Calculated properties

N DB (two Si backbonds) + H near the Si2N2O/Si(001) interface, 3.2 Å into the amorphous Si2N2O from interface 2 by r²SCAN (remark: one site in one model; shallow levels aren't counted; a lower structure may be missing) => charge state of lowest formation energy over the whole Si band gap 0.00 e
regular Si-Si bond with added H and OH near the interface of nitrided SiO2 on Si(001), 1.2 Å into the Si from interface 1 by r²SCAN (remark: one site in one model; shallow levels aren't counted; a lower structure may be missing) => charge state of lowest formation energy over the whole Si band gap 0.00 e
vacant O site near the interface of the HfO2/SiO2 stack on the (001) face of Si, 0.1 Å into the amorphous SiO2 from interface 1, the upper (001) face of Si against SiO2, at a site bonded to 2 Si by HSE (remark: one site in one model; shallow levels aren't counted) => charge state of lowest formation energy over the whole Si band gap 0.00 e
Si4O5N2 on Si(001), Si dangling bond (backed by three Si, a model of the Pb1 centre) with added F near the interface, 1.1 Å into the Si from interface 2 by r²SCAN (remark: one site in one model; shallow levels aren't counted; a lower structure may be missing) => charge state of lowest formation energy over the whole Si band gap 0.00 e